DFT results

We ran HSE06 on near-interface oxygen vacancy in a-Al₂O₃/a-SiO₂ (at a depth of 2.6 Å in amorphous Al₂O₃ from interface 1, 3-fold coordinated by Al) (remark: one site in one model; this method missed its lab check; includes rebonding) and found that its vertical level above valence band of amorphous Al2O3 (charge +1 to 0) is 5.51 eV, its relaxation energy after the vertical transition (charge +1 to 0) is 1.63 eV, its vertical level above valence band of amorphous Al2O3 (charge 0 to +1) is 1.30 eV, its relaxation energy after the vertical transition (charge 0 to +1) is 2.58 eV and its mass-weighted displacement ΔQ between the charge states (+1/0) is 8.3 amu^½ Å.